Simulation summary

DFT-r2SCAN gives Ca3La3Mg2As6 (R3) an atomic volume of 26.8 Å³/atom. r2SCAN+U gives InCrF3 (P4/mmm) an atomic volume of 15.2 Å³/atom.